Calculated properties

Task: estimate the DFT (PBEsol) result for SiC [#8].
Answer: DOS near E_F (about ±0.4 eV) 0.078 states/eV per atom

Q: What does OFR2 give for neutral antisite Sc on the Ag sublattice (next to 11 Ag and 1 Sc) in ScAg₈ [#139] (27-site supercell)?
A: The DOS near E_F (about ±0.4 eV) is 0.508 states/eV per atom.

Q: What does DFT (PBEsol) give for the neutral As self-interstitial in Ni₅GeAs [#123] (28-site supercell)?
A: The DOS near E_F (about ±0.4 eV) is 0.636 states/eV per atom.

Task: estimate the DFT (PBEsol) result for WCo₃ (100) [#139] (t_film = 8.9 Å).
Answer: total magnetic moment per atom 0.33 μB per atom

Task: estimate the PBEsol+DMFT result for MnIr₅ [#10].
Answer: largest local d moment surviving at long times in the paramagnet 2.333 Bohr magnetons and maximum instantaneous local moment of a d shell 2.916 Bohr magnetons

Task: estimate the HISS result for RbHgSbSe₃ (001) [#14] (t_film = 4.2 Å).
Answer: computed minimum direct band gap 2.185 eV

Task: estimate the r2SCAN meta-GGA result for ZrBi (001) [#198] (t_film = 11.5 Å).
Answer: average nearest-neighbor distance 2.994 Å, distance between the top and bottom atomic planes of the slab 10.38 Å and shortest nearest-neighbor distance 2.927 Å

Q: What does r2SCAN+SOC give for Br substituting for Se (site 3 of 3) in Ti5Se8 [C2/m] (1 in 16)?
A: The DOS near E_F (about ±0.4 eV) is 0.704 states/eV per atom.

Q: What does DFT (PBEsol) give for Ga₃AlAs₂Sb₂ [#38]?
A: The G_Hill is 33.67 GPa, the Young's modulus (Voigt–Reuss–Hill average) is 84.86 GPa, the Poisson's ratio (Voigt–Reuss–Hill average) is 0.260 and the Vickers hardness (empirical model) is 5.084 GPa.

Task: estimate the r2SCAN meta-GGA result for Ni₂Si (111) [#225] (t_film = 15.2 Å).
Answer: computed energy gap 0.00 eV
Measurements on bulk Ni2Si (Pnma) find a band gap of 0 eV (metallic, no gap).

Q: What does r2SCAN meta-GGA give for NbWMo [#12]?
A: The DOS near E_F (about ±0.2 eV) is 0.468 states/eV per atom.

Q: What does r2SCAN meta-GGA give for BeCdO₂ (110) [#122] (t_film = 4.9 Å)?
A: The surface energy σ is 1.06 J/m^2.

Task: estimate the DFT (PBEsol) result for Co₃Ga₂Al₂ (0001) [#166] (t_film = 6.4 Å).
Answer: surface energy σ 1.58 J/m^2

Task: estimate the PET-OMat-S (machine-learned potential) result for In substituting for Mg in MgHgSi2P4 [I-4] (1 in 8).
Answer: energy of substitution 1.09 eV

Task: estimate the r2SCAN meta-GGA result for the (110) surface of Cs2TlMnCl6 [Fm-3m] (7.5 Å film).
Answer: ionization potential 6.03 eV

Task: estimate the rev-vdW-DF2 result for MnS₂ [#186].
Answer: total magnetic moment per atom 0.94 μB per atom

Q: What does r2SCAN meta-GGA give for Sr₂Ag₂Ga [#15]?
A: The cell volume per atom is 26.5 Å3/atom.

Q: What does DFT (PBEsol) give for Rh4NiSi2 [R-3m]?
A: The cell volume per atom is 13.1 Å3/atom.

Task: estimate the DFT (PBEsol) result for Ti₈ZnSb₂ (001) [#12] (t_film = 12.7 Å).
Answer: surface energy σ 1.57 J/m^2

Task: estimate the HSE06 hybrid DFT result for the (0001) surface of La2O3 [R-3c] (5.1 Å film).
Answer: average nearest-neighbor distance 2.229 Å, distance between the top and bottom atomic planes of the slab 3.969 Å and shortest nearest-neighbor distance 2.179 Å

Task: estimate the r2SCAN meta-GGA result for Sr₄AsP₃F₄ [#8].
Answer: formation energy -2.57 eV per atom

Q: What does r2SCAN+rVV10 give for IrNi3B2 [C2/m]?
A: The cell volume per atom is 10.1 Å3/atom.

Q: What does GFN1-xTB (tight binding) give for In6GaN7 [R-3]?
A: The C44 is 91.87 GPa and the Poisson's ratio (Voigt–Reuss–Hill average) is 0.254.

Q: What does HSE12 give for a neutral P-on-In antisite (site 1 of 2) in In2GaP3 [Pmn21] (24-atom cell)?
A: The computed energy gap between occupied and unoccupied states is 0.700 eV.

Task: estimate the r2SCAN meta-GGA result for a neutral vacancy on the S sublattice (site 3 of 3) in Mo₃ReS₆Te₂ [#25] (24-atom cell, chemical potentials of the pure elements) (remark: doubtful: it includes the strain energy of another functional's geometry).
Answer: formation enthalpy 3.18 eV

Task: estimate the DFT (PBEsol) result for P incorporated on the Se sublattice (site 1 of 2) in BaGa₂Se₄ [#66] (1/16 substitution) (remark: doubtful: the moment doesn't fit the electron count, so bands are partly filled on this k-mesh).
Answer: total spin magnetic moment of the cell 0.857 Bohr magnetons and largest atomic spin magnetic moment 0.322 Bohr magnetons

Task: estimate the r2SCAN+SOC result for Si substituting for P (site 2 of 4) in InGa3P3As [Cm] (1 in 12) (remark: doubtful: it includes the strain energy of another functional's geometry).
Answer: energy of substitution 1.88 eV

Q: What does HISS give for ZrTi2VN4 [R-3m]?
A: The DOS near E_F (about ±0.2 eV) is 0.332 states/eV per atom.

Task: estimate the mTASK result for Ge incorporated on the N sublattice (5-fold site) in K₂BC₃N₃ [#43] (1/12 substitution).
Answer: total spin magnetic moment of the cell 1 Bohr magnetons and largest atomic spin magnetic moment 0.360 Bohr magnetons

Task: estimate the r2SCAN+SOC result for BaGa₄ [#139] (remark: doubtful).
Answer: DOS near E_F (about ±0.4 eV) 0.242 states/eV per atom

Task: estimate the PET-MAD-S 1.6 (machine-learned potential) result for a neutral vacancy on the La sublattice (next to 3 Au, 2 Ir and 1 Pd) in La₈Ir₃PdAu₄ [#166] (32-atom cell, chemical potentials of the pure elements).
Answer: formation enthalpy 2.56 eV

Task: estimate the r2SCAN meta-GGA result for Nb substituting for Sn in chalcopyrite ZnSnAs2 [I-42d] (1 in 8).
Answer: computed energy gap between occupied and unoccupied states 0.000 eV